First-principles data

At the PBEsol on r2SCAN+rVV10 geometries level, a missing O atom at the (010) 180° domain wall of ferroelectric orthorhombic HfO₂ (space group Pca2₁) (with the tetragonal pattern kept and the polar layers in register, at -1% biaxial strain across the polar axis, charge 0, defect at (0.25, 0.25, 0.25) of the non-polar parent's cell, 4-fold O site, one defect per 53 Å² of wall) (remark: not checked against measurements) shows a binding energy to the wall (positive if they attract) of -0.002 eV and a size of its energy difference between the two domains of 0.000 eV. According to HSE, a pair made of a Si-for-Zr substitution and a Si-for-Zr substitution (Si_Zr–Si_Zr) in monoclinic ZrO₂ (P2₁/c) (charge -1, spin 1/2, about C1 symmetry, nucleus: Zr with 7 O at 2.08 to 2.46 Å, with the most spin) (remark: hardly checked against measurements for such a metal; this charge is never the stable one; much of the isotropic part may be the PAW potential's error; the isotropic part is numerically unsure by about 3 MHz; the orbital term is left out, and may be large; the isotropic part lacks core polarization) has an isotropic ⁹¹Zr hyperfine coupling a of 54.9 MHz. According to ωB97X-D3(BJ), Rh(hfac)(CO)₂(g) + H₂O₂(g) → Rh(OOH)(CO)₂(g) + Hhfac(g) (Hhfac: hexafluoroacetylacetone (enol), hfac: hexafluoroacetylacetonate) has a Rh-O distance (reacting bond in the first reactant) of 2.05 Å, a Rh-O Mayer bond order (reacting bond in the first reactant) of 0.74, a Hirshfeld charge on the Rh in the first reactant of 0.25 e, a H-O distance (reacting bond in the second reactant) of 0.97 Å and a H-O Mayer bond order (reacting bond in the second reactant) of 0.98. According to DD-PBE0 on HSE06 geometries, a Ge-for-Y substitution (Ge_Y) in cubic Y₂O₃ (charge 0, spin 1/2, on the Y site with 6 O at a mean 2.28 Å, about C3 symmetry, nucleus: O with 1 Ge at 1.89 Å and 3 Y at 2.35 to 2.46 Å, 1.89 Å from the atom with the most spin, mean of 3 alike) (remark: this charge is never the stable one) has an isotropic ¹⁷O hyperfine coupling a of -52.6 MHz, an axial ¹⁷O hyperfine coupling b (A∥ = a + 2b) of -13.8 MHz, a quadrupole coupling eQVzz/h of ¹⁷O of -4.98 MHz and a net spin on the atom (in its Voronoi cell) of 0.086 electrons.